PET-MAD-S 1.6 (machine-learned potential) predicts that HfZrTa<sub>2</sub>S<sub>8</sub> [P422] has a heat of formation of -1.17 eV/atom.
AM05 gives bismuth iron oxide [R3c] (ferromagnetic (0001) sheets with alternating magnetization) (remark: doubtful: it includes the strain energy of another functional's geometry) an energy difference E − E(FM start) of -251.0 meV per Fe atom.
r2SCAN predicts that Ta<sub>3</sub>WMo<sub>2</sub> [Amm2] (-2.25% uniaxial deformation along [010]) has an atomic volume of 16.6 A^3/atom.
SevenNet-l3i5 (machine-learned potential) gives α-cobalt metal ((0001) in-plane biaxial strain of -4.5%) a wavenumber of the lowest-lying optical phonon at the Brillouin zone centre (negative if imaginary) of 146.7 1/cm.
PBEsol gives TlCuMnN2 [P-4m2] an electronic density of states near the Fermi level (within about 0.2 eV) of 0.513 states/eV per atom, an electron spin polarization in an energy window around E<sub>F</sub> of 43.44 % and a largest atomic spin magnetic moment of 2.527 μ_B.
PET-OMat-S (machine-learned potential) predicts that RuNi<sub>3</sub>Cu<sub>2</sub>Al<sub>4</sub> [P3m1] has a C<sub>44</sub> of 41.02 GPa.
GFN1-xTB (tight binding) predicts that Pb<sub>5</sub>SnSe<sub>6</sub> [P2/m] has an atomic volume of 25.3 A^3/atom.
PBE0 predicts that ScGe<sub>2</sub>SbTe<sub>5</sub> [P3m1] (remark: doubtful: the k-points may have missed a band edge, or a crossing of bands) has a calculated band gap of 1.26 eV.